DFT results

According to r²SCAN, a Ga atom (with a share of the trapped electrons; neighbours O at 1.88, 1.88 and 1.92 Å; nearest metal In at 2.68 Å; 1.49 Å from the defect) at an O vacancy (charge 0; the missing O was bonded to 2 In and 2 Ga; nearest metals Ga at 1.5 Å, In at 1.9 Å, In at 2.3 Å, Ga at 2.5 Å and Ga at 3.4 Å) in a-In-Ga-O (cation ratio In:Ga = 1:2) (remark: not checked against measurements; a learned potential made the glass; with the core hole its sign may differ) has an initial-state Ga 1s core-level binding energy shift relative to the Ga average in the defect-free film of -0.25 eV and a Ga 1s binding energy shift without final-state effects, relative to the same atom in the absence of the defect of 0.05 eV.
At the PBE0-D3(BJ)//ωB97X-D3(BJ) level, gaseous ZnCl2(OH2) (name: aquadichlorozinc) (remark: not checked against measurements) shows a vertical ionization energy of 10.56 eV, an adiabatic ionization energy of 10.22 eV, a vertical EA of 0.25 eV, an adiabatic electron affinity for forming the anion as weakly bound fragments of 1.09 eV and a vertical detachment energy (VDE) of the anion as a loosely bound fragment complex of 2.86 eV.
According to ωB97M-V//ωB97X-D3(BJ), gaseous BMe(PH3)⁺ (rearranged, cation of: methyl(phosphine)boron) (remark: a structure keeps a stray imaginary mode) has a 2S+1 (ground state) of 2.
According to r²SCAN, an O atom (bonded to 3 Ga; 3.93 Å from the defect) at interstitial H (charge -1; as a hydroxyl; nearest metals Ga at 2.4 Å, Ga at 2.4 Å, Ga at 2.5 Å, Ga at 2.8 Å and Ga at 3.2 Å) in amorphous-phase Ga2O3 (remark: not checked against measurements; a learned potential made the glass; metals trap two of the electrons, and in HSE06 such forms are almost never as stable as charge +1; includes a lasting rearrangement of the glass; without the cell's charged background, about 0.2 eV higher per unit of positive charge; with the core hole its sign may differ) has an initial-state O 1s core-level binding energy shift relative to the O average in the defect-free film of -0.49 eV and an O 1s binding energy shift without final-state effects, relative to the same atom in the absence of the defect of -0.12 eV.
According to r2SCAN on PBEsol geometries, a random distribution of O on the N sublattice of dimolybdenum nitride (Mo2N) (space group #141) (12.0 per 100 lattice sites, or 36% of the N sites) (remark: the perfect host distorts too; even the perfect host changes shape in PBEsol, so it may not keep this structure; a cell changed shape, which a film might not allow) has a density of states at the Fermi level of 0.63 states/(eV atom).
According to HSE, V_O+2H near the interface of a-SiO2 on a-InGaZnO4 (model 2) (0.5 Å into the amorphous InGaZnO4 from interface 1) (remark: one site in one model; includes a wider rearrangement of the stack; not checked against measurements) has a total binding energy with respect to 2 isolated H atoms (positive = stable), with the charge state held at 0 of 5.45 eV.
According to ωB97M-V/SMD//B3LYP-D4, Si-Cl hydrolysis (aq., H3PO4-assisted, Si(SiH3)3-Cl cluster for post-halogen-etch Si) (3 further explicit waters, etchant at 1 mol/L, associative path) (remark: this method missed its lab check; the change with temperature is unreliable) has a Gibbs free energy of activation ΔG‡ at 80 °C for the greatest climb from the reactants or any previously reached minimum of 46.8 kJ/mol, a log10 of the pseudo-first-order Eyring rate constant per bond in s⁻¹ at 80 °C and 1 mol/L etchant of 5.9, a Gibbs free energy of activation ΔG‡ at 160 °C for the greatest climb from the reactants or any previously reached minimum of 63.5 kJ/mol and a log10 of the pseudo-first-order Eyring rate constant per bond in s⁻¹ at 160 °C and 1 mol/L etchant of 5.3.
At the r2SCAN+rVV10 level, the reaction [C2F3O2]* + Ru(tmm)(CO)3 → [C2F3O2]Ru(tmm)(CO)2* + CO (Ru(tmm)(CO)3 = tricarbonyl(trimethylenemethane)ruthenium) at a full inhibitor layer of CF3COOH (bound by CF3COOH → C2O2F3* + ½ H2; 6.3 per nm²), less one molecule per cell, on clean Ru(0001) (1.57 nm² cell) (remark: not checked against measurements; a higher saddle may lie on the way; an unconfirmed saddle) shows an apparent barrier (transition state vs. separated reactants) of 2.38 eV and a surface reaction barrier starting from the adsorbed state of 2.73 eV.
At the ωB97X-D3(BJ) level, gaseous [(LiI)2]⁻ (doublet, rearranged, anion of: lithium iodide dimer) shows a Li–Li distance of 4.058 angstrom and a closest Li-I distance of 2.471 angstrom.
At the harmonic transition-state theory on optB88-vdW//rev-vdW-DF2 level, the dissociation of adsorbed SiBr2 into adsorbed SiBr and Br on Mo(111) (remark: the same calculation in rev-vdW-DF2 missed its lab check on barriers; a reactant or product has no intact minimum; further bonds break past the saddle) shows a log₁₀ of the forward rate constant kf (s⁻¹) at 200 °C of 12.2, a log₁₀ of the forward rate constant kf (s⁻¹) at 300 °C of 12.3, a log₁₀ of the forward rate constant kf (s⁻¹) at 400 °C of 12.3 and a log10 of the reactive sticking coefficient at 300 °C of 0.0.
According to LAK on r2SCAN geometries, an O atom (bonded to 2 In and 1 Ga at 1.83 to 2.24 Å) in InGaZnO4 quenched into the amorphous state at 270 K ps⁻¹ (defect-free, quenched sample 2) (remark: such values missed their lab check; a learned potential made the glass) has a ¹⁷O quadrupolar coupling constant C_Q of 4.54 MHz.
At the r²SCAN level, Pca2₁ ZrO2 with Al on 9.38% and V on 9.38% of the cation sites (stress-free, one quasi-random Zr26Al3V3O64 cell) (remark: not checked against measurements; the polar phase is strongly distorted) shows a lattice constant a of 5.344 angstrom, a b-axis lattice constant of 5.007 angstrom and a lattice parameter c of 5.059 angstrom.